First-principles data

compound, space group, theory, total energy with respect to the P6222 structure [meV/atom]
alpha-cristobalite SiO2, P41212, PBE, -11.48